First-principles data

| formula | space group | case | functional | remark | result |
|---|---|---|---|---|---|
| Zr2NC(11-20) | R-3m | 6.5-Å-thick slab | DFT (PBEsol) | - | theoretical band gap 0.00 eV |
| PdNi | P-6m2 | - | SCAN | - | DOS within ~0.4 eV of EF 1.146 states/eV per atom; degree of spin polarisation around EF -75.01 %; max. atomic spin moment ms 0.972 μB |
| zinc indium sulfide | - | two-dimensional (2D) nanosheet | HSEsol | doubtful | ionization energy 7.08 eV |
| ordered Hf0.5Ti0.5O2(100) | P-421m | 9.5-Å-thick slab | hybrid DFT (HSE06) | - | conduction band minimum below the vacuum level 4.01 eV |